Computed values

Crystal  Symmetry  Case  Method  Isotropic ¹⁴N hfcc [MHz]  ¹⁴N anisotropic hyperfine constant b (A∥ = a + 2b) [MHz]  Quadrupolar coupling constant C_Q for nitrogen-14 [MHz]  N↑ − N↓ in the atom's Voronoi cell [electrons]
w-AlN  -  nearest-neighbor Be(Al)–Li(Al) pair, charge -1, spin 1, about C1 symmetry, nucleus: N with 1 Be at 1.78 Å, 2 Al at 1.89 to 1.91 Å and 1 Li at 2.18 Å, with the most spin  PBEsol on HSE06 geometries  7.56  14.6  4.54  0.649
hexagonal GaN  -  nearest-neighbor B(Ga)–In(Ga) pair, charge +1, spin 1/2, about C1 symmetry, nucleus: N with 3 Ga at 1.93 Å, with the most spin  PBEsol on HSE06 geometries  19.6  27.4  2.76  0.601
BN  F-43m  Zn on B's site, charge 0, spin 1/2, about C3v symmetry, nucleus: N with 3 B at 1.50 to 1.53 Å and 1 Zn at 1.81 Å, 2.96 Å from the atom with the most spin, mean of 3 alike  DD-PBE0 on HSE06 geometries  1.25  3.07  -1.76  0.048